{"formula": "non-crystalline In-Ga oxide of metal composition In:Ga = 3:1", "case": "O atom (bonded to 3 In and 1 Ga; 3.03 Å from the defect) at an O vacancy (charge +2; the missing O was bonded to 2 In and 1 Ga; nearest metals Ga at 2.3 Å, In at 2.5 Å, In at 2.5 Å, Ga at 2.6 Å and In at 2.9 Å)", "xc": "LAK on r2SCAN geometries", "remark": "such values missed their lab check; a learned potential made the glass", "quadrupole coupling C_Q of ¹⁷O [MHz]": -3.35}
{"formula": "amorphous InGaZnO_x (In/Ga/Zn molar ratio 2/3/1)", "case": "O atom (bonded to 2 In and 2 Ga at 1.95 to 2.30 Å), quenched structure 8, no defects", "xc": "r2SCAN with semicore states", "remark": "such values missed their lab check; a learned potential made the glass", "quadrupole coupling C_Q of ¹⁷O [MHz]": 2.37}
{"formula": "amorphous In-Ga-Zn oxide (In:Ga:Zn = 5:1:6)", "case": "O atom (bonded to 1 In and 3 Zn at 1.94 to 2.22 Å), defect-free, quenched sample 5", "xc": "LAK on r2SCAN geometries", "remark": "such values missed their lab check; a learned potential made the glass", "quadrupole coupling C_Q of ¹⁷O [MHz]": 1.33}
{"formula": "amorphous In-Ga oxide (In:Ga = 1:2)", "case": "O atom (bonded to 2 In and 1 Ga; 2.65 Å from the defect) at interstitial H (charge +1; as a hydroxyl; nearest metals Ga at 2.3 Å, Ga at 2.4 Å, In at 2.8 Å, Ga at 3.0 Å and Ga at 3.0 Å)", "xc": "LAK on r2SCAN geometries", "remark": "such values missed their lab check; a learned potential made the glass; the sign means little, as η is near 1", "quadrupole coupling C_Q of ¹⁷O [MHz]": 4.63}
{"formula": "non-crystalline In-Zn oxide of metal composition In:Zn = 1:5", "case": "O atom (bonded to 1 In and 3 Zn; 3.36 Å from the defect) at an O vacancy holding two H (charge +2; as one H on metal and a hydroxyl; the missing O was bonded to 2 In and 2 Zn; nearest metals Zn at 1.9 Å, Zn at 1.9 Å, In at 2.6 Å, In at 2.9 Å and Zn at 3.3 Å)", "xc": "HSE06 on r2SCAN geometries", "remark": "such values missed their lab check; a learned potential made the glass", "quadrupole coupling C_Q of ¹⁷O [MHz]": -2.11}
{"formula": "non-crystalline Ga-Zn oxide of metal composition Ga:Zn = 1:2", "case": "O atom (bonded to 3 Zn; 3.07 Å from the defect) at interstitial H (charge -1; as H on metal; nearest metals Zn at 1.7 Å, Zn at 1.8 Å, Zn at 2.7 Å, Zn at 3.0 Å and Zn at 3.3 Å)", "xc": "r2SCAN", "remark": "such values missed their lab check; a learned potential made the glass; usually not the lowest form at this charge; includes a lasting rearrangement of the glass", "quadrupole coupling C_Q of ¹⁷O [MHz]": 5.02, "field-gradient asymmetry η": 0.08}
{"formula": "amorphous InGaZnO_x (In/Ga/Zn molar ratio 3/1/2)", "case": "O atom (bonded to 3 In and 1 Ga; to 2 In and 1 Ga without the defect; 3.66 Å from the defect) at two interstitial H from a split H2 (charge 0; as one H on metal and a hydroxyl; the metals nearest to either H are Zn at 1.6 Å, Zn at 1.9 Å, Ga at 2.3 Å, Zn at 2.5 Å and In at 2.7 Å)", "xc": "HSE06 on r2SCAN geometries", "remark": "such values missed their lab check; a learned potential made the glass; includes a lasting rearrangement of the glass; the sign means little, as η is near 1", "quadrupole coupling C_Q of ¹⁷O [MHz]": 2.73}
{"formula": "amorphous InGaZnO_x (In/Ga/Zn molar ratio 1/4/1)", "case": "O atom (bonded to 1 In, 1 Ga and 2 Zn at 1.82 to 2.24 Å), quenched structure 6, no defects", "xc": "r2SCAN with semicore states", "remark": "such values missed their lab check; a learned potential made the glass", "quadrupole coupling C_Q of ¹⁷O [MHz]": -2.03}
{"formula": "non-crystalline In-Ga oxide of metal composition In:Ga = 1:1", "case": "O atom (bonded to 1 In and 2 Ga; 2.54 Å from the defect) at an O vacancy (charge +2; the missing O was bonded to 3 In and 1 Ga; nearest metals In at 2.1 Å, Ga at 2.2 Å, In at 2.3 Å, In at 2.6 Å and Ga at 3.4 Å)", "xc": "HSE06 on r2SCAN geometries", "remark": "such values missed their lab check; a learned potential made the glass", "quadrupole coupling C_Q of ¹⁷O [MHz]": 5.89}
{"formula": "non-crystalline In-Ga oxide of metal composition In:Ga = 2:1", "case": "O atom (bonded to 2 In and 1 Ga; to 3 In and 1 Ga without the defect; 3.03 Å from the defect) at interstitial H (charge +1; as a hydroxyl; nearest metals Ga at 2.5 Å, In at 2.7 Å, In at 2.8 Å, Ga at 3.1 Å and In at 3.1 Å)", "xc": "r2SCAN", "remark": "such values missed their lab check; a learned potential made the glass; includes a lasting rearrangement of the glass", "quadrupole coupling C_Q of ¹⁷O [MHz]": 5.02, "field-gradient asymmetry η": 0.27}
{"formula": "amorphous In-Zn oxide (In:Zn = 1:2)", "case": "O atom (bonded to 2 In and 2 Zn; 3.36 Å from the defect) at interstitial H (charge +1; as a hydroxyl; nearest metals Zn at 2.5 Å, Zn at 2.5 Å, Zn at 2.7 Å, Zn at 2.7 Å and In at 2.8 Å)", "xc": "HSE06 on r2SCAN geometries", "remark": "such values missed their lab check; a learned potential made the glass", "quadrupole coupling C_Q of ¹⁷O [MHz]": 3.55}
{"formula": "amorphous Ga-Zn oxide (Ga:Zn = 1:5)", "case": "O atom (neighbours Zn at 1.88 Å (which has 4 O), Zn at 1.89 Å (3 O), Zn at 1.95 Å (4 O), Zn at 2.09 Å (5 O); 2.82 Å from the defect) at interstitial H (charge -1; as H on metal; nearest metals Zn at 1.6 Å, Zn at 1.8 Å, Zn at 3.0 Å, Zn at 3.0 Å and Zn at 3.2 Å)", "xc": "HSE06 on r2SCAN geometries", "remark": "such values missed their lab check; a learned potential made the glass; usually not the lowest form at this charge", "quadrupole coupling C_Q of ¹⁷O [MHz]": 1.21, "field-gradient asymmetry η": 0.52}
{"formula": "amorphous In-Zn oxide (In:Zn = 2:1)", "case": "O atom (bonded to 1 In and 3 Zn; 3.83 Å from the defect) at interstitial H (charge +1; as a hydroxyl; nearest metals Zn at 2.4 Å, In at 2.5 Å, Zn at 2.5 Å, In at 2.9 Å and Zn at 3.1 Å)", "xc": "LAK on r2SCAN geometries", "remark": "such values missed their lab check; a learned potential made the glass", "quadrupole coupling C_Q of ¹⁷O [MHz]": 2.01}
{"formula": "non-crystalline In-Ga oxide of metal composition In:Ga = 1:5", "case": "O atom (bonded to 3 Ga; 3.28 Å from the defect) at interstitial H (charge -1; as H on metal; nearest metals Ga at 1.5 Å, Ga at 2.7 Å, Ga at 2.8 Å, Ga at 2.9 Å and Ga at 3.1 Å)", "xc": "HSE06 on r2SCAN geometries", "remark": "such values missed their lab check; a learned potential made the glass; usually not the lowest form at this charge; the sign means little, as η is near 1", "quadrupole coupling C_Q of ¹⁷O [MHz]": -5.29}
{"formula": "amorphous InGaZnO_x (In/Ga/Zn molar ratio 5/1/3)", "case": "O atom (bonded to 2 In and 1 Zn; 3.55 Å from the defect) at interstitial H (charge -1; as a hydroxyl; nearest metals Zn at 2.6 Å, Zn at 2.6 Å, In at 2.6 Å, In at 2.6 Å and Ga at 2.7 Å)", "xc": "r2SCAN", "remark": "such values missed their lab check; a learned potential made the glass; metals trap two of the electrons, and in HSE06 such forms are almost never as stable as charge +1; includes a lasting rearrangement of the glass", "quadrupole coupling C_Q of ¹⁷O [MHz]": 5.49, "field-gradient asymmetry η": 0.39}
{"formula": "amorphous-phase Ga2O3", "case": "O atom (bonded to 3 Ga; 2.67 Å from the defect) at an O vacancy holding one H (charge -1; as H on metal; the missing O was bonded to 3 Ga; nearest metals Ga at 1.4 Å, Ga at 1.5 Å, Ga at 2.6 Å, Ga at 2.8 Å and Ga at 3.4 Å)", "xc": "HSE06 on r2SCAN geometries", "remark": "such values missed their lab check; a learned potential made the glass; the structure isn't a minimum in HSE06; metals trap two of the electrons", "quadrupole coupling C_Q of ¹⁷O [MHz]": 5.70}
{"formula": "amorphous In-Ga-Zn oxide (In:Ga:Zn = 2:1:1)", "case": "O atom (bonded to 2 In, 1 Ga and 1 Zn; 3.73 Å from the defect) at an O vacancy (charge +2; the missing O was bonded to 1 In, 2 Ga and 1 Zn; nearest metals In at 1.9 Å, Ga at 2.2 Å, Zn at 2.2 Å, Ga at 2.3 Å and Zn at 2.9 Å)", "xc": "HSE06 on r2SCAN geometries", "remark": "such values missed their lab check; a learned potential made the glass", "quadrupole coupling C_Q of ¹⁷O [MHz]": 2.07}
{"formula": "amorphous InGaZnO_x (In/Ga/Zn molar ratio 1/3/2)", "case": "O atom (bonded to 1 In, 1 Ga and 2 Zn; 3.05 Å from the defect) at an O vacancy (charge +2; the missing O was bonded to 1 In and 2 Ga; nearest metals In at 2.2 Å, Ga at 2.4 Å, Ga at 2.8 Å, Ga at 2.9 Å and Zn at 3.0 Å)", "xc": "HSE06 on r2SCAN geometries", "remark": "such values missed their lab check; a learned potential made the glass", "quadrupole coupling C_Q of ¹⁷O [MHz]": 2.04}
{"formula": "amorphous In-Ga-Zn oxide (In:Ga:Zn = 3:1:1)", "case": "O atom (bonded to 3 In and 1 Ga; 3.90 Å from the defect) at interstitial H (charge +1; as a hydroxyl; nearest metals Zn at 2.3 Å, In at 2.6 Å, In at 2.6 Å, In at 2.6 Å and In at 3.0 Å)", "xc": "HSE06 on r2SCAN geometries", "remark": "such values missed their lab check; a learned potential made the glass; the structure isn't a minimum in HSE06; includes a lasting rearrangement of the glass", "quadrupole coupling C_Q of ¹⁷O [MHz]": 2.80}
{"formula": "non-crystalline Ga-Zn oxide of metal composition Ga:Zn = 1:1", "case": "O atom (bonded to 1 Ga and 3 Zn; 3.12 Å from the defect) at interstitial H (charge +1; as a hydroxyl; nearest metals Zn at 2.4 Å, Zn at 2.4 Å, Zn at 2.4 Å, Zn at 2.7 Å and Ga at 2.7 Å)", "xc": "r2SCAN", "remark": "such values missed their lab check; a learned potential made the glass", "quadrupole coupling C_Q of ¹⁷O [MHz]": -3.23, "field-gradient asymmetry η": 0.60}
{"formula": "amorphous InGaZnO_x (In/Ga/Zn molar ratio 4/1/1)", "case": "O atom (bonded to 3 In and 1 Zn at 2.09 to 2.48 Å), quenched structure 5, no defects", "xc": "LAK on r2SCAN geometries", "remark": "such values missed their lab check; a learned potential made the glass", "quadrupole coupling C_Q of ¹⁷O [MHz]": -2.90}
{"formula": "non-crystalline Ga-Zn oxide of metal composition Ga:Zn = 2:1", "case": "O atom (bonded to 3 Ga; 3.51 Å from the defect) at an O vacancy (charge 0; the missing O was bonded to 3 Ga; nearest metals Ga at 1.4 Å, Ga at 1.9 Å, Ga at 2.7 Å, Zn at 3.2 Å and Ga at 3.5 Å)", "xc": "r2SCAN", "remark": "such values missed their lab check; a learned potential made the glass", "quadrupole coupling C_Q of ¹⁷O [MHz]": 4.20, "field-gradient asymmetry η": 0.62}
{"formula": "amorphous-phase InGaZnO4", "case": "O atom (bonded to 1 In, 1 Ga and 2 Zn; 3.23 Å from the defect) at an O vacancy with one H 2.6 Å away (charge -1; as H on metal; the missing O was bonded to 1 In, 1 Ga and 1 Zn; the metals nearest to the vacant site are In at 1.5 Å, Ga at 1.6 Å, Ga at 2.6 Å, Ga at 3.5 Å and Ga at 3.6 Å)", "xc": "HSE06 on r2SCAN geometries", "remark": "such values missed their lab check; a learned potential made the glass; the structure isn't a minimum in HSE06; metals trap two of the electrons, and in HSE06 such forms are almost never as stable as charge +1", "quadrupole coupling C_Q of ¹⁷O [MHz]": -2.41}
{"formula": "non-crystalline Ga-Zn oxide of metal composition Ga:Zn = 5:1", "case": "O atom (bonded to 2 Ga and 1 Zn; 3.76 Å from the defect) at interstitial H (charge +1; as a hydroxyl; nearest metals Ga at 2.5 Å, Ga at 2.5 Å, Ga at 2.8 Å, Zn at 3.1 Å and Zn at 3.3 Å)", "xc": "r2SCAN", "remark": "such values missed their lab check; a learned potential made the glass", "quadrupole coupling C_Q of ¹⁷O [MHz]": 6.96, "field-gradient asymmetry η": 0.26}
{"formula": "amorphous InGaZnO_x (In/Ga/Zn molar ratio 2/1/3)", "case": "O atom (bonded to 1 Ga and 2 Zn; 2.90 Å from the defect) at interstitial H (charge -1; as a hydroxyl; nearest metals Ga at 2.3 Å, Zn at 2.6 Å, Ga at 2.6 Å, In at 2.8 Å and In at 2.8 Å)", "xc": "LAK on r2SCAN geometries", "remark": "such values missed their lab check; a learned potential made the glass; metals trap two of the electrons, and in HSE06 such forms are almost never as stable as charge +1; includes a lasting rearrangement of the glass", "quadrupole coupling C_Q of ¹⁷O [MHz]": 3.26}
{"formula": "amorphous InGaZnO_x (In/Ga/Zn molar ratio 1/2/1)", "case": "O atom (bonded to 1 In and 2 Ga; to 3 Ga without the defect; 3.32 Å from the defect) at an O vacancy (charge 0; the missing O was bonded to 1 In and 2 Ga; nearest metals Ga at 1.4 Å, Ga at 1.5 Å, In at 3.3 Å, In at 3.4 Å and Ga at 3.5 Å)", "xc": "HSE06 on r2SCAN geometries", "remark": "such values missed their lab check; a learned potential made the glass; includes a lasting rearrangement of the glass", "quadrupole coupling C_Q of ¹⁷O [MHz]": 3.42}
{"formula": "amorphous-phase In2O3", "case": "O atom (bonded to 4 In at 2.09 to 2.31 Å), quenched structure 7, no defects", "xc": "LAK on r2SCAN geometries", "remark": "such values missed their lab check; a learned potential made the glass", "quadrupole coupling C_Q of ¹⁷O [MHz]": 2.94}
{"formula": "amorphous In-Ga-Zn oxide (In:Ga:Zn = 1:1:4)", "case": "O atom (bonded to 1 In, 1 Ga and 2 Zn; 2.79 Å from the defect) at interstitial H (charge +1; as a hydroxyl; nearest metals Zn at 2.4 Å, Zn at 2.4 Å, Zn at 2.4 Å, Zn at 2.6 Å and In at 2.7 Å)", "xc": "HSE06 on r2SCAN geometries", "remark": "such values missed their lab check; a learned potential made the glass; includes a lasting rearrangement of the glass", "quadrupole coupling C_Q of ¹⁷O [MHz]": -3.60}